{"formula": "hexagonal YbCdSn", "sg": "P-62m", "xc": "r2SCAN+SOC", "density of states within about 0.2 eV of the Fermi level [states/eV per atom]": 3.198}
{"formula": "cubic ScNi2Sb", "sg": "Fm-3m", "xc": "PBEsol", "density of states within about 0.2 eV of the Fermi level [states/eV per atom]": 0.478, "mean Fermi velocity [10⁵ m/s]": 3.722}
{"formula": "tetragonal Ti3Zn2Ga", "sg": "P4/mmm", "xc": "PBEsol", "density of states within about 0.2 eV of the Fermi level [states/eV per atom]": 0.956}
{"formula": "trigonal Y2ZrZn3", "sg": "P-3m1", "case": "(10-10) facet, d_slab = 8.4 Å", "xc": "MGGAC", "density of states within about 0.2 eV of the Fermi level [states/eV per atom]": 0.986}
{"formula": "hexagonal Pt5Al", "sg": "P-62m", "case": "(10-10) facet, d_slab = 16.6 Å", "xc": "rev-vdW-DF2", "density of states within about 0.2 eV of the Fermi level [states/eV per atom]": 1.064}
{"formula": "Pt5Ni4", "sg": "C2/m", "case": "(001) surface, 7.6 Å film", "xc": "r2SCAN", "density of states within about 0.2 eV of the Fermi level [states/eV per atom]": 1.016, "spin polarisation near the Fermi level [%]": -43.87, "largest spin moment on one atom [μB]": 1.048}
{"formula": "orthorhombic LaFeSi2", "sg": "Cmcm", "xc": "BEEF-vdW", "density of states within about 0.2 eV of the Fermi level [states/eV per atom]": 0.545}
{"formula": "Pd2Ni3GeSi3", "sg": "Amm2", "case": "(010) surface, 10.7 Å film", "xc": "r2SCAN", "density of states within about 0.2 eV of the Fermi level [states/eV per atom]": 0.377}
{"formula": "rhombohedral CaCoNi2Ga4", "sg": "R-3m", "case": "(11-20) facet, d_slab = 10.0 Å", "xc": "r2SCAN", "density of states within about 0.2 eV of the Fermi level [states/eV per atom]": 0.732}
{"formula": "hexagonal HfNiGe", "sg": "P6_3mc", "case": "(10-10) facet, d_slab = 14.0 Å", "xc": "LDA", "density of states within about 0.2 eV of the Fermi level [states/eV per atom]": 0.481}
{"formula": "tetragonal Sc3PdO", "sg": "I4/mcm", "case": "(100) facet, d_slab = 12.1 Å", "xc": "HISS", "density of states within about 0.2 eV of the Fermi level [states/eV per atom]": 0.515}
{"formula": "monoclinic AuSn4Sb2", "sg": "C2/m", "case": "(100) facet, d_slab = 11.9 Å", "xc": "vdW-DF", "remark": "doubtful", "density of states within about 0.2 eV of the Fermi level [states/eV per atom]": 0.415}
{"formula": "tetragonal MgIrGe", "sg": "P4/nmm", "case": "(001) facet, d_slab = 12.3 Å", "xc": "SCAN+rVV10", "density of states within about 0.2 eV of the Fermi level [states/eV per atom]": 0.434}
{"formula": "monoclinic Ta7Se12", "sg": "C2/m", "case": "two-dimensional crystal, 2-layer stack", "xc": "r2SCAN+D3(BJ)", "density of states within about 0.2 eV of the Fermi level [states/eV per atom]": 0.447}
{"formula": "TaAs2", "sg": "I4/mmm", "case": "(101) surface, 9.5 Å film", "xc": "PBEsol", "remark": "doubtful", "density of states within about 0.2 eV of the Fermi level [states/eV per atom]": 0.479}
{"formula": "rhombohedral Al", "sg": "R-3m", "case": "(10-10) facet, d_slab = 10.7 Å", "xc": "HSE06", "density of states within about 0.2 eV of the Fermi level [states/eV per atom]": 0.381}
{"formula": "tetragonal Rh8In", "sg": "I4/mmm", "xc": "r2SCAN+rVV10", "density of states within about 0.2 eV of the Fermi level [states/eV per atom]": 1.555}
{"formula": "cubic La2AuGe", "sg": "Fm-3m", "case": "(110) facet, d_slab = 10.5 Å", "xc": "PBEsol", "density of states within about 0.2 eV of the Fermi level [states/eV per atom]": 0.879}
{"formula": "tetragonal Y5ScAl4", "sg": "P4/mmm", "case": "(110) facet, d_slab = 5.0 Å", "xc": "r2SCAN+SOC", "remark": "doubtful", "density of states within about 0.2 eV of the Fermi level [states/eV per atom]": 0.969}
{"formula": "monoclinic NbPt4Pd2", "sg": "C2/m", "xc": "HSE12", "density of states within about 0.2 eV of the Fermi level [states/eV per atom]": 0.506}
{"formula": "orthorhombic Pd6Au5Al", "sg": "Immm", "case": "(001) facet, d_slab = 18.7 Å", "xc": "PBEsol", "density of states within about 0.2 eV of the Fermi level [states/eV per atom]": 0.422}
{"formula": "hexagonal YPd2Sn", "sg": "P6_3/mmc", "xc": "mBEEF", "density of states within about 0.2 eV of the Fermi level [states/eV per atom]": 0.456}
{"formula": "ZrPo", "sg": "P63/mmc", "case": "(10-10) surface, 6.5 Å film", "xc": "r2SCAN", "remark": "doubtful", "density of states within about 0.2 eV of the Fermi level [states/eV per atom]": 0.331}
{"formula": "tetragonal Sc5GeS4", "sg": "I4/m", "case": "(110) facet, d_slab = 11.7 Å", "xc": "r2SCAN-L", "density of states within about 0.2 eV of the Fermi level [states/eV per atom]": 0.536}
{"formula": "tetragonal Au5Cu4", "sg": "I4/mmm", "xc": "PBEsol", "density of states within about 0.2 eV of the Fermi level [states/eV per atom]": 0.276}
{"formula": "tetragonal Mg4Sc5Rh", "sg": "P4/mmm", "xc": "PBEsol", "remark": "doubtful", "density of states within about 0.2 eV of the Fermi level [states/eV per atom]": 0.975}
{"formula": "orthorhombic VRh5", "sg": "Cmmm", "xc": "r2SCAN+SOC", "density of states within about 0.2 eV of the Fermi level [states/eV per atom]": 0.742}
{"formula": "tetragonal Nb2Te", "sg": "P4/nmm", "case": "two-dimensional crystal, 2-layer stack", "xc": "rev-vdW-DF2", "density of states within about 0.2 eV of the Fermi level [states/eV per atom]": 0.724}
{"formula": "trigonal ZrRh3Zn2", "sg": "P-3m1", "case": "(10-10) facet, d_slab = 11.3 Å", "xc": "r2SCAN+SOC", "density of states within about 0.2 eV of the Fermi level [states/eV per atom]": 0.418}
{"formula": "MgRuO4", "case": "(001) film, about 10 Å thick (on the ordered crystal's own axes)", "xc": "PBEsol", "remark": "doubtful: the cells may be in different spin or electronic states, so their differences needn't come from the stated change", "density of states within about 0.2 eV of the Fermi level [states/eV per atom]": 0.682}
{"formula": "orthorhombic LaCo2Zn5", "sg": "Immm", "case": "(010) facet, d_slab = 10.8 Å", "xc": "HSE06", "density of states within about 0.2 eV of the Fermi level [states/eV per atom]": 0.407}
{"formula": "hexagonal Sc6PtSe2", "sg": "P-62m", "case": "(10-10) facet, d_slab = 19.4 Å", "xc": "PBEsol", "density of states within about 0.2 eV of the Fermi level [states/eV per atom]": 1.142}